Ge4SnC3 in P3m1 was studied in GFN1-xTB (tight binding), where its volume equals 16.0 Å³ per atom. RuAl2 in Fm-3m was studied in BLYP, where its lowest optical phonon at the zone centre (negative if imaginary) equals 212.5 cm⁻¹.